formula & symmetry & functional & volume [Å³ per atom] \\
\hline
Cr$_{2}$MgSe$_{4}$ & Fd$\bar{3}$m, cubic & PET-OMat-S (machine-learned potential) & 22 \\
chalcopyrite InLiSe$_{2}$ & - & PBE+D3(BJ) & 26 \\